At the rev-vdW-DF2//r²SCAN+rVV10 level, an inhibitor layer of acetylacetone (enol) (bound by Hacac → C5H7O2* + H*, opening a bond of the surface) on a-SiO2 slab with 4.1 surface OH per nm² (1.45 nm² surface unit cell) (remark: r2SCAN+rVV10 missed its lab check on layers' densities and losses; one more molecule would fit; one patch of a glass that a learned potential made; the slab has a lower form; this layer may not form) shows a saturation coverage θ_sat (filled until no sites remain or further molecules gain over 0.7 eV less than the first) of 1.4 molecules per nm².
At the optB88-vdW//r²SCAN+rVV10 level, an inhibitor layer of 1,2-ethanedithiol (bound by ethanedithiol → C2H5S2* + ½ H2) on bare Ru(0001) slab (1.57 nm² surface unit cell) (remark: r2SCAN+rVV10 missed its lab check on layers' densities and losses) shows a saturation coverage θ_sat (filled until no sites remain or further molecules gain over 2.0 eV less than the first) of 3.8 molecules per nm².
At the optB88-vdW//r²SCAN+rVV10 level, an inhibitor layer of trimethylamine (bound by NMe3 → NMe3*) on amorphous HfO2 with 6.7 OH per nm² (1.19 nm² cell) (remark: r2SCAN+rVV10 missed its lab check on layers' densities and losses; one more molecule would fit; one patch of a glass that a learned potential made; this layer may not form) shows a saturation coverage θ_sat (filled until no sites remain or further molecules gain over 0.5 eV less than the first) of 2.5 molecules per nm².
According to ωB97M-V//r²SCAN+rVV10, an inhibitor layer of pyridine (bound by pyridine → pyridine*) on a-Al2O3 slab with 7.2 surface OH per nm² (1.11 nm² surface unit cell) (remark: r2SCAN+rVV10 missed its lab check on layers' densities and losses; one more molecule would fit; one patch of a glass that a learned potential made; the slab has a lower form) has a saturation coverage θ_sat (filled until no sites remain or further molecules gain over 0.5 eV less than the first) of 0.9 molecules per nm².